formula & case & method & remark & result \\
\hline
WO$_{3}$ etching in water (cluster WO$_{2}$(OH)-OWO$_{2}$OH, W-O bond broken by 2 HF) & with 3 extra waters treated explicitly, 1 mol L⁻¹ preassembled etchant, metal first coordinates the incoming group & ωB97M-V/SMD//B3LYP-D4 & this method missed its lab check; no saddle was found, so a constrained structure stands in for it; includes the metal's uptake of water; the metal may hold too few waters; forms with a further bridge, which can be much lower, were left out & electronic energy of TS3 (W-O bond cleavage) relative to the separated reactants -76.9 kJ/mol \\
Si(CH$_{3}$)(OH)$_{2}$–OH + HF (aqueous Si–O cleavage, low-k organosilicate cluster model) & 1 M etchant, 3 more waters treated explicitly, associative channel & ωB97M-V/SMD//B3LYP-D4 & this method missed its lab check & electronic energy of TS3 (Si-O bond cleavage) relative to the separated reactants -31.0 kJ/mol; electronic energy ΔE of the product complex referenced to the free reactants -63.5 kJ/mol \\
the aqueous cleavage of the In-Sb bond of InCl2(H2O)-SbH2 (a cluster model of InSb) by HF & 3 further explicit waters, etchant at 1 mol/L, a path on which the metal first binds the new group & ωB97M-V/SMD//B3LYP-D4 & this method missed its lab check; the vibrations don't confirm a saddle; includes the metal's uptake of water; the metal may hold too few waters & electronic energy of TS3 (In-Sb bond cleavage) relative to the separated reactants -3.0 kJ/mol \\
aqueous cleavage of the Hf-O bond of Hf(OH)3-OHf(OH)3 (a cluster model of HfO2) by oxalic acid & extra explicit waters: 3, etchant: 1 M, path: new group binds to the metal first & ωB97M-V/SMD//B3LYP-D4 & this method missed its lab check; no saddle was found, so a constrained structure stands in for it; includes the metal's uptake of water; the metal may hold too few waters; forms with a further bridge, which can be much lower, were left out & electronic energy of TS3 (Hf-O bond cleavage) relative to the separated reactants -171.7 kJ/mol \\
aqueous cleavage of the Sb-O bond of Sb(OH)2-OSb(OH)2 (a cluster model of the native oxide of a III-V compound of Sb) by HCl & 3 additional explicit water molecules, 1 M preassociated etchant, associative pathway & ωB97M-V/SMD//B3LYP-D4 & this method missed its lab check; no saddle was found, so a constrained structure stands in for it & electronic energy of TS3 (Sb-O bond cleavage) relative to the separated reactants -54.5 kJ/mol \\
aqueous cleavage of the Si-N bond of SiH3-NHSiH3 (a cluster model of hydrogen-rich nitride or polysilazane) by F⁻ & 1 M etchant, 3 more waters treated explicitly, associative channel & ωB97M-V/SMD//B3LYP-D4 & this method missed its lab check; no saddle was found, so a constrained structure stands in for it & electronic energy of TS3 (Si-N bond cleavage) relative to the separated reactants 29.2 kJ/mol \\
aqueous-phase Si–O bond scission in the SiO$_{2}$ cluster model Si(OSiH$_{3}$)$_{2}$(OH)-OSiH$_{3}$ by HF in the presence of HCl & 3 additional explicit water molecules, 1 M preassociated etchant, associative pathway & ωB97M-V/SMD//B3LYP-D4 & this method missed its lab check; a structure keeps a stray imaginary mode & TS3 electronic energy (H transfer, vs. free reactants) -25.7 kJ/mol \\
Si(NH$_{2}$)-NH + F⁻ reaction (aq, Si–N cleavage, corner site of the Si$_{4}$(NH)$_{6}$ cage model of silicon nitride, other corners bearing H) & 1 M etchant, 3 more waters treated explicitly, associative channel & ωB97M-V/SMD//B3LYP-D4 & this method missed its lab check & electronic energy of TS3 (Si-N bond cleavage) relative to the separated reactants -28.4 kJ/mol; electronic energy ΔE of the product complex referenced to the free reactants -78.8 kJ/mol \\
aq. H$_{2}$O$_{2}$ oxidation of InCl$_{2}$(H$_{2}$O)-PH$_{2}$ (In-P bond, InP cluster model) & multistep oxidation in 1 M etchant with 3 extra explicit solvent waters & ωB97M-V/SMD//B3LYP-D4 & this method missed its lab check; probably too high, as this functional overestimates saddles with a long O-O bond; includes the metal's uptake of water; the metal may hold too few waters & electronic energy of the third transition state relative to the separated reactants (P-O forms, In-P breaks and O-O breaks) 50.5 kJ/mol \\
HF-mediated Si–N bond breaking with H$_{3}$O⁺ participation in the Si(NHSiH$_{3}$)$_{2}$F-NHSiH$_{3}$ cluster model of SiN_x in aqueous media & 3 additional explicit water molecules, 1 M preassociated etchant, associative pathway & ωB97M-V/SMD//B3LYP-D4 & this method missed its lab check & electronic energy of transition state 3, where the silicon–oxygen bond forms, relative to infinitely separated reactants -96.4 kJ/mol; electronic energy ΔE of the fourth reaction intermediate (adduct) referenced to infinitely separated reactants -137.2 kJ/mol; relative electronic energy of the H-transfer transition state TS4 (separated reactants as zero) -122.8 kJ/mol; E$_{el}$(INT5, adduct) − E$_{el}$(separated reactants) -124.1 kJ/mol; electronic energy of the fifth transition state relative to the separated reactants (2 H transfers) -114.7 kJ/mol; electronic energy of the sixth intermediate relative to the separated reactants (adduct) -173.7 kJ/mol \\
cleavage of the Y–O bond by aqueous HF$_{2}$⁻ in the Y(OH)F(H$_{2}$O)-OY(OH)$_{2}$(H$_{2}$O) cluster model of Y$_{2}$O$_{3}$ & extra explicit waters: 3, etchant: 1 M, path: new group binds to the metal first & ωB97M-V/SMD//B3LYP-D4 & this method missed its lab check; no saddle was found, so a constrained structure stands in for it; includes the metal's uptake of water; the metal may hold too few waters; forms with a further bridge, which can be much lower, were left out & electronic energy of TS3 (Y-O bond cleavage) relative to the separated reactants -179.8 kJ/mol \\
aqueous cleavage of the Zn-O bond of Zn(OH)(H2O)2-OSn(OH)3 (a cluster model of an oxide of In, Ga, Zn or Sn, such as IGZO or ITO) by HF with H3O⁺ & with 3 extra waters treated explicitly, 1 mol L⁻¹ preassembled etchant, metal first coordinates the incoming group & ωB97M-V/SMD//B3LYP-D4 & this method missed its lab check; no saddle was found, so a constrained structure stands in for it; includes the metal's uptake of water; the metal may hold too few waters; forms with a further bridge, which can be much lower, were left out & electronic energy of TS3 (Zn-O bond cleavage) relative to the separated reactants -185.4 kJ/mol \\